DFT results

- ordered In$_{0.4}$Al$_{0.6}$As (#119): DFT (PBEsol) calculated bandgap 0.83 eV
- BePbSn$_{2}$Te$_{4}$ (#10): r²SCAN-L electronic DOS in a window of about ±0.2 eV centered on the Fermi energy 0.093 states/eV per atom
- Au$_{4}$BaCaSi$_{4}$ (#65): rMS-RPBEl volume 20.0 Å³/atom
- CuInSb (#156), fixed AuInSb cell: WC electronic DOS in a window of about ±0.2 eV centered on the Fermi energy 0.470 states/eV per atom, Fermi velocity averaged over the Fermi surface 9.241 10⁵ m/s
- BiO$_{2}$Sc$_{2}$ (#139): OFR2 volume 16.8 Å³/atom
- tantalum monohydride (TaH) (#66): hybrid DFT (HSE06) calculated bandgap 0.00 eV
- Ba$_{2}$NbO$_{6}$Zr (#225), at 6 GPa: DFT (PBEsol) electron-phonon resistivity at 300 K 13.0 μΩ·cm
- CoPt (#51): HISS (remark: not the ground state) magnetic moment per atom 0.00 μB/atom; vs measured: CoPt (L1_0, P4/mmm): saturation moment per atom = 0.95 μB (sample only partially ordered, neutron diffraction)
- PtS$_{3}$SeTi (#156): DFT (LDA) magnetic moment per atom 0.00 μB/atom
- GeS$_{4}$V (#109): DFT (LDA) volume 18.0 Å³/atom
- BaO$_{3}$W (#221): WC (remark: without LO-TO splitting) top zone-centre optical mode 577 cm-1
- chalcopyrite CuGaTe2 (I-42d): DFT (PBEsol) heat of formation -0.24 eV atom⁻¹; vs measured: formation enthalpy = -168.2 kJ/mol
- AuCsMgTe$_{2}$ (#67): hybrid DFT (HSE06) volume 37.0 Å³/atom
- CaInCl3 (Cmcm): DFT (r2SCAN) volume 28.6 Å³/atom
- AuCu$_{2}$La$_{3}$ (#123): DFT (r2SCAN) density 8.141 g cm⁻³, mean nearest-neighbour (NN) spacing 3.184 Å, lattice parameter a 3.693 Å, c-axis lattice parameter 11.08 Å, mean distance between the copper site and the 14 closest atoms 3.392 Å
- CHf$_{3}$N$_{3}$Ti (#71): PET-MAD-S 1.6 (machine-learned potential) wavenumber of the lowest-lying optical phonon at the Brillouin zone centre (negative if imaginary) 138.4 cm-1